Simulation summary

crystal  space group  case  theory  cell volume per atom [Å3/atom]
Zr₈C₄O  P4̄m2  -  PBEsol  15.4
CsVCl₆  F4̄3m  -  LDA  25.9
Cd₃ZnSTeSe₂  Amm2  -  Stillinger-Weber (force field)  27.0
CsLaS₂  P6₃/mmc  -  HSE06  32.7
Hf₃Fe₂Ni  I4/mmm  I4/mmm ordered phase, 56% dissimilar pairs  PBEsol  15.1
In3Al4AsBi6  R3m  -0.8% uniaxial strain along [0001]  r2SCAN  33.3
AuCu3-type YSn₃  -  -  LDA  24.2
Mg₂Pd₆B  Fm3̄m  +1.5% [110] uniaxial strain  MS-PBEl  14.5